Calculated properties

CuPt-ordered InGaAs2 (R3m), +2% equibiaxial strain in (0001), other strain components zero | PBEsol | E_strain: 8.474 meV per atom | avg. in-plane stress (+ = tension): 2.638 GPa
PbMg5S3Se3 (Cm) | PET-MAD-S 1.6+D3(BJ) (machine-learned potential) | lowest optical phonon frequency at Γ (imaginary shown as negative): 32.42 cm-1
SiGe7 (P3m1) | LDA | average volume per atom: 21.8 Å^3/atom
MgZnO2 (Pmn2_1), +1.5% [001] uniaxial strain | PBE | distance from Zn to its farthest first-shell neighbor: 2.024 Å | average lateral strain: -0.446 %
Co2Ni2Nb2O9 (P-3c1) | PBE+U | lattice parameter a: 5.193 Å | c-axis lattice parameter: 14.22 Å
ScAlO3 (scandium aluminate) (C2/m) | PBEsol | calculated VBM–CBM gap: 4.16 eV
Ni3AgCu2Ge2 (Pmm2) | MS2 | calculated VBM–CBM gap: 0.00 eV
NiAs-type nickel(II) telluride (P6_3/mmc) | PBEsol | density of electronic states g(E) within roughly 0.2 eV on either side of the Fermi level: 0.590 states/eV per atom | average band velocity magnitude at E_F: 5.054 10⁵ m/s
CdIn2SnO6 (P-6m2) | MACE-MPA-0 (machine-learned potential) | average volume per atom: 14.4 Å^3/atom
CsBa (C2/m), +1% [010] uniaxial strain | PET-MAD-S 1.6 (machine-learned potential) | average volume per atom: 86.1 Å^3/atom
In2ClBr, sheet, +3% biaxial strain in its plane | PBE | calculated smallest direct gap: 2.371 eV
Ga4AlIn3As8 (R3m) | MACE-MPA-0 (machine-learned potential) | lowest optical phonon frequency at Γ (imaginary shown as negative): 41.38 cm-1